Mo₂Lu₃Li₃O₁₂ [#230], temperature: 300; Boltzmann equation in PET-MAD, on a structure that the potential relaxed and DFT didn't; Tr(κL)/3 at room temperature (BTE, ML interatomic potential) 2.04 W/mK; κL along the highest-κL direction (BTE, MLIP, 300 K) 2.04 W/mK; lattice contribution to the thermal conductivity at room temperature, minimized over direction (Boltzmann equation, ML interatomic potential) 2.04 W/mK; max/min LTC anisotropy at room temperature (MLIP-BTE) 1.00; isotopically pure mean κL at room temperature (MLIP, BTE) 2.04 W/mK; average phonon broadening relative to mode frequency at room temperature from the BTE with a machine-learning force field 6.39 %
cinnabar HgTe [#152]; HSE06; calculated band gap Eg 0.96 eV [experiment: HgTe (zincblende, F-43m): band gap 0.0 eV (298 K, zero-gap, direct)]
Li2Cu4TiWTe8 [I-4m2]; HSE06; calculated band gap in the presence of spin-orbit coupling 1.03 eV; volumetric mass density 5.35 g cm⁻³; signed distance to the hull of all other phases (positive above) 38 meV atom⁻¹
TaTiLaSrO₄N₂ [#4]; HSE06; calculated band gap Eg 2.69 eV
FeRuP8 [C2]; r²SCAN; calculated band gap Eg 1.04 eV
LiAl3P2S2 [P-4m2], (001) surface; r²SCAN; ionization energy 4.16 eV
Th₂Ca₂C₃ [#199]; r²SCAN; formation energy from the elements -0.08 eV/atom
In3AlS6 [R3]; HSE06; calculated band gap Eg 1.88 eV